GGA-PBEsol gives PbInScCl6 [P312] (remark: doubtful) a m_h* (harmonic average over directions) of 1.651 m0.

GGA-PBEsol gives SnSi7C2 [Cm] an average volume per atom of 16.8 Å³/atom.

MACE-MPA-0 (machine-learned potential) predicts that SnAl7Cu4Ni2 [Pm] has a formation energy of -0.23 eV/atom.

GGA-PBEsol gives Pd9MoTa2 [P4/mmm] a unit-cell edge length a of 3.916 Å, a lattice constant c of 11.73 Å, a crystal density of 13.07 g/cc, a mean NN distance of 2.721 Å, a minimum first-shell distance around Pd of 2.692 Å and a first-shell Pd bond distance (max.) of 2.806 Å.

SevenNet-l3i5 (machine-learned potential) predicts that Ge6TeSe3S2 [P1] (-2% biaxial strain in the (001) plane) has a total energy per atom referenced to zero strain of 3.485 meV atom⁻¹ and an avg. in-plane stress (+ = tension) of -1.156 GPa.

HISS predicts that PuCs2Cl6 [P-3m1] has a net spin moment of 0.44 μB/atom.

GGA-PBEsol predicts that AlIn4N2Sb3 [Imm2] (remark: doubtful) has a formation energy of 0.09 eV/atom.

PBEsol+SOC predicts that Fe3Rh [Pmmn] (remark: doubtful) has a net spin moment of 0.00 μB/atom. Experiment gives Fe0.75Rh0.25 (alloy) a saturation moment per atom of 2.39 μB (0 K).

r²SCAN gives Cu8AgNiPt2 [P2/m] an electronic density of states near the Fermi level (within about 0.4 eV) of 0.512 states/eV per atom.

LDA gives IrTiSi [Pnma] (at 15 GPa) an electronic density of states near the Fermi level (within about 0.4 eV) of 0.621 states/eV per atom.

PET-OMat-S (machine-learned potential) predicts that Sn3AuRh4 [P4/mmm] has a lowest optical phonon frequency at Γ (imaginary shown as negative) of 75.95 cm-1.

GGA-PBEsol predicts that BiSnAg [P4_2/mmc] has an average volume per atom of 26.6 Å³/atom.